Relaxed structures from a DFT study of one impact of a neutral 25 eV Ar atom on amorphous HfO2 with 6.7 OH per nm²; incident along the normal, on a line that passes 1.81 Å from H 0.8 Å below the top and 1.95 Å from O 1.2 Å below the top

They can include metastable forms, forms that only their symmetry keeps from distorting, and reference structures, such as a clean host or a free molecule. Many lattices were held, and may come from another functional. Learned potentials proposed many of the starting structures, and made any amorphous part.

A slab (28 H, 56 Hf and 126 O atoms), relaxed in r2SCAN with the first 44 atoms held:
210
Lattice="10.744 10.8187 0 -11.3464 10.8187 0 0 0 27" pbc="T T F"
H -7.109 6.808 2
H 3.936 6.808 2
O -6.899 7.473 2.655
O 4.146 7.473 2.655
H 0.503 1.544 3.021
H 2.618 3.776 3.006
H 0.202 12.362 3.021
H 2.317 14.595 3.006
O -10.312 11.704 3.479
O 0.733 11.704 3.479
O 1.971 3.436 3.627
O 1.67 14.254 3.627
H -4.153 8.544 3.691
H 6.892 8.544 3.691
O -9.501 9.102 3.869
O 1.544 9.102 3.869
O -1.517 8.735 4.066
O -1.818 19.554 4.066
Hf -7.988 7.979 4.209
Hf 3.057 7.979 4.209
H -6.668 10.627 4.22
H 4.377 10.627 4.22
O 2.018 6.307 4.3
O -6.48 9.685 4.311
O 4.565 9.685 4.311
O 1.717 17.126 4.3
O -4.145 8.256 4.61
O 6.901 8.257 4.61
Hf -0.088 9.996 4.559
Hf -0.389 20.815 4.559
O -0.88 4.413 4.75
O -1.181 15.231 4.75
Hf -9.014 12.561 4.914
Hf 2.032 12.561 4.914
O -7.086 12.777 4.916
O 3.96 12.777 4.916
Hf 1.026 4.792 4.981
H -4.166 6.044 4.958
Hf 0.725 15.611 4.981
H -4.468 16.863 4.958
O -1.474 11.391 5.287
O 9.571 11.391 5.287
O -4.083 5.309 5.578
O -4.384 16.128 5.578
O -3.793 13.373 5.684
O 7.252 13.373 5.684
Hf -2.328 8.249 5.765
Hf -2.63 19.067 5.765
O -9.618 10.933 5.919
O 1.427 10.933 5.919
Hf -5.443 9.17 6.047
Hf 5.602 9.17 6.047
O 1.535 3.065 6.129
Hf -2.349 4.257 6.07
O -7.118 7.973 6.139
O 3.928 7.973 6.139
O 1.234 13.884 6.129
Hf -2.65 15.076 6.07
O -1.616 6.473 6.383
O -0.491 9.028 6.432
Hf -5.72 13.169 6.376
Hf 5.325 13.169 6.376
O -1.917 17.291 6.383
O -0.793 19.847 6.432
O -5.838 11.074 6.569
O 5.207 11.074 6.569
O -3.399 9.81 6.808
O 7.647 9.81 6.808
Hf -2.538 11.817 6.82
Hf 8.508 11.817 6.82
O 0.983 5.379 6.9
O 0.682 16.198 6.9
O -4.15 7.537 6.983
O 6.895 7.537 6.983
O -6.334 15.023 6.974
O 4.712 15.023 6.974
O -1.299 2.827 7.211
O -1.6 13.646 7.211
Hf -4.8 5.747 7.702
O 1.456 8.124 7.724
Hf -10.309 10.261 7.69
Hf 0.737 10.261 7.69
Hf -5.101 16.565 7.702
O 1.155 18.943 7.724
Hf -0.162 6.878 7.795
Hf -0.463 17.697 7.794
Hf 0.532 3.458 7.932
O -3.281 4.486 7.947
Hf 0.231 14.277 7.932
O -3.583 15.305 7.947
O -4.423 12.632 8.091
O 6.622 12.632 8.091
Hf -7.651 8.008 8.232
Hf 3.394 8.008 8.232
O -5.853 9.037 8.184
O 5.192 9.037 8.184
O -7.024 12.925 8.158
O 4.021 12.925 8.158
O 0.972 1.472 8.332
O -1.377 10.963 8.254
O 9.669 10.963 8.254
O 0.671 12.291 8.332
O 4.207 6.144 8.365
O 3.906 16.963 8.365
O -0.732 5.054 8.616
O -8.241 10.181 8.552
O 2.805 10.181 8.552
O -1.033 15.873 8.616
Hf -3.661 8.685 8.746
Hf 7.384 8.685 8.746
Hf -6.197 11.119 8.65
Hf 4.848 11.12 8.65
O -1.637 8.107 8.803
Hf -7.311 14.875 8.81
Hf 3.734 14.874 8.81
O -1.938 18.926 8.803
O 2.105 3.83 9.175
O 1.803 14.649 9.175
O -4.282 6.87 9.476
O 6.763 6.87 9.476
O -4.343 10.468 9.468
O 6.702 10.468 9.468
Hf -3.841 13.94 9.588
Hf 7.205 13.94 9.588
O -5.535 15.067 9.615
O 5.51 15.067 9.615
O 0.461 9.915 9.736
O 0.16 20.733 9.736
Hf -0.239 1.064 10
O 0.386 6.889 9.956
Hf -0.54 11.883 10
O 0.085 17.708 9.956
O -0.069 3.156 10.241
O -2.484 12.529 10.232
O 8.561 12.529 10.232
O -0.37 13.974 10.241
O -8.012 8.124 10.293
O 3.033 8.124 10.293
Hf -0.82 5.165 10.593
O -6.907 10.957 10.555
O 4.138 10.957 10.555
Hf -1.121 15.983 10.593
O -2.765 4.684 10.801
Hf -0.887 8.59 10.76
O -3.118 8.77 10.843
O 7.927 8.77 10.843
Hf -8.801 10.088 10.793
Hf 2.244 10.088 10.793
O -3.066 15.503 10.801
Hf -1.188 19.408 10.76
H -5.54 15.684 10.922
H 5.505 15.684 10.922
O 3.194 5.205 11.019
O 2.893 16.024 11.019
Hf -3.433 10.941 11.138
Hf 7.612 10.941 11.138
O -9.772 12.051 11.097
O 1.273 12.051 11.097
O -4.792 12.677 11.053
O 6.253 12.677 11.053
Hf 1.86 3.336 11.188
Hf 1.559 14.155 11.188
O -7.439 13.692 11.341
O 3.607 13.692 11.341
Hf -3.631 6.695 11.399
Hf 1.917 6.814 11.403
O -1.417 10.524 11.399
O 9.628 10.524 11.399
Hf -3.933 17.513 11.399
Hf 1.616 17.632 11.403
O -1.597 6.841 11.647
O -1.899 17.66 11.647
O 0.744 5.054 11.844
O 0.442 15.873 11.844
O -5.179 5.324 11.851
O 0.989 8.64 11.89
O -5.48 16.142 11.851
O 0.688 19.458 11.89
Hf -6.406 12.151 12.099
Hf 4.64 12.151 12.099
O -7.915 10.688 12.732
O -4.793 10.719 12.723
O 3.13 10.688 12.732
O 6.253 10.719 12.723
Hf 4.184 4.676 12.824
Hf 3.883 15.495 12.824
O -4.41 7.655 12.974
O 6.635 7.655 12.974
H -4.886 9.782 13.018
H 6.159 9.782 13.018
O 2.919 6.444 13.21
O 2.618 17.262 13.21
O 2.347 3.597 13.274
O 2.045 14.415 13.274
H -8.52 10.744 13.488
H 2.525 10.744 13.488
H -4.998 7.142 13.565
H 6.047 7.142 13.565
O -6.304 13.631 13.639
O 4.741 13.631 13.639
H 1.673 4.182 13.663
H 1.372 15.001 13.663
H 3.155 6.926 14.016
H 2.854 17.745 14.016
O 4.933 5.547 14.492
H -5.913 13.629 14.522
H 5.132 13.629 14.522
O 4.632 16.366 14.492
H -5.372 5.211 15.014
H -5.673 16.029 15.014
